Simulation summary

binary-encounter-Bethe (BEB) theory on Hartree-Fock orbitals with an ωB97M-V threshold gives gaseous Ni(CO)2(NH3) (name: amminedicarbonylnickel) (remark: not checked against measurements; its ionization threshold is unsure; Hartree-Fock's electronic state may differ from DFT's) a total electron-impact ionization cross section at 50 eV of 9.76 Å², a total electron-impact ionization cross section at 70 eV of 11.1 Å², a total electron-impact ionization cross section at 100 eV of 11.6 Å², a total electron-impact ionization cross section at 200 eV of 10.5 Å², a total electron-impact ionization cross section at 500 eV of 6.93 Å² and a total electron-impact ionization cross section at 1000 eV of 4.45 Å².
binary-encounter-Bethe (BEB) theory on Hartree-Fock orbitals with an ωB97M-V threshold gives gaseous Ni(CO)2(OH2) (name: aquadicarbonylnickel) (remark: not checked against measurements; its ionization threshold is unsure; Hartree-Fock's electronic state may differ from DFT's) a total electron-impact ionization cross section at 50 eV of 9.12 Å², a total electron-impact ionization cross section at 70 eV of 10.5 Å², a total electron-impact ionization cross section at 100 eV of 11.0 Å², a total electron-impact ionization cross section at 200 eV of 10.1 Å², a total electron-impact ionization cross section at 500 eV of 6.76 Å² and a total electron-impact ionization cross section at 1000 eV of 4.35 Å².
binary-encounter-Bethe (BEB) theory on Hartree-Fock orbitals with an ωB97M-V threshold predicts that gaseous GaMe2(NEt2) (name: (diethylamido)dimethylgallium) (remark: not checked against measurements) has a total electron-impact ionization cross section at 50 eV of 20.6 Å², a total electron-impact ionization cross section at 70 eV of 21.9 Å², a total electron-impact ionization cross section at 100 eV of 21.4 Å², a total electron-impact ionization cross section at 200 eV of 17.2 Å², a total electron-impact ionization cross section at 500 eV of 10.2 Å² and a total electron-impact ionization cross section at 1000 eV of 6.29 Å².
binary-encounter-Bethe (BEB) theory on Hartree-Fock orbitals with an ωB97M-V threshold predicts that gaseous BMe(NMe2)2 (name: bis(dimethylamino)(methyl)borane) (remark: not checked against measurements) has a total electron-impact ionization cross section at 50 eV of 18.8 Å², a total electron-impact ionization cross section at 70 eV of 20.1 Å², a total electron-impact ionization cross section at 100 eV of 19.7 Å², a total electron-impact ionization cross section at 200 eV of 15.7 Å², a total electron-impact ionization cross section at 500 eV of 9.22 Å² and a total electron-impact ionization cross section at 1000 eV of 5.59 Å².
binary-encounter-Bethe (BEB) theory on Hartree-Fock orbitals with an ωB97M-V threshold gives gaseous Ru(Me-amd)(CO) (name: carbonyl(N,N'-dimethylacetamidinato)ruthenium) (remark: not checked against measurements; Hartree-Fock's electronic state may differ from DFT's) a total electron-impact ionization cross section at 50 eV of 21.2 Å², a total electron-impact ionization cross section at 70 eV of 22.7 Å², a total electron-impact ionization cross section at 100 eV of 22.5 Å², a total electron-impact ionization cross section at 200 eV of 18.3 Å², a total electron-impact ionization cross section at 500 eV of 11.0 Å² and a total electron-impact ionization cross section at 1000 eV of 6.72 Å².
binary-encounter-Bethe (BEB) theory on Hartree-Fock orbitals with an ωB97M-V threshold predicts that gaseous Cu(nacnac)(NH3) (name: ammine(N,N'-dimethyl-2,4-pentanediiminato)copper) (remark: not checked against measurements; Hartree-Fock's electronic state may differ from DFT's) has a total electron-impact ionization cross section at 50 eV of 25.3 Å², a total electron-impact ionization cross section at 70 eV of 27.4 Å², a total electron-impact ionization cross section at 100 eV of 27.3 Å², a total electron-impact ionization cross section at 200 eV of 22.9 Å², a total electron-impact ionization cross section at 500 eV of 14.2 Å² and a total electron-impact ionization cross section at 1000 eV of 8.86 Å².
binary-encounter-Bethe (BEB) theory on Hartree-Fock orbitals with an ωB97M-V threshold predicts that gaseous Zr(NMe2)2 (name: bis(dimethylamido)zirconium) (remark: not checked against measurements; its ionization threshold is unsure; Hartree-Fock's electronic state may differ from DFT's; a ground state's spin is unsure; spin-contaminated) has a total electron-impact ionization cross section at 50 eV of 20.2 Å², a total electron-impact ionization cross section at 70 eV of 21.1 Å², a total electron-impact ionization cross section at 100 eV of 20.3 Å², a total electron-impact ionization cross section at 200 eV of 16.0 Å², a total electron-impact ionization cross section at 500 eV of 9.31 Å² and a total electron-impact ionization cross section at 1000 eV of 5.63 Å².
binary-encounter-Bethe (BEB) theory on Hartree-Fock orbitals with an ωB97M-V threshold predicts that gaseous FeCp(NH2) (name: amido(cyclopentadienyl)iron) (remark: not checked against measurements; its ionization threshold is unsure; Hartree-Fock's electronic state may differ from DFT's) has a total electron-impact ionization cross section at 50 eV of 15.3 Å², a total electron-impact ionization cross section at 70 eV of 16.3 Å², a total electron-impact ionization cross section at 100 eV of 16.1 Å², a total electron-impact ionization cross section at 200 eV of 13.1 Å², a total electron-impact ionization cross section at 500 eV of 7.97 Å² and a total electron-impact ionization cross section at 1000 eV of 4.91 Å².